Compound, Space group, Theory, Remark, Enthalpy of mixing ΔH_mix from the C2/m end members Bi2Te2S and Bi2Se2S [meV atom⁻¹]
Bi4 S2 Se3 Te1, Cm, LDA, doubtful: it includes the strain energy of another functional's geometry, 2.937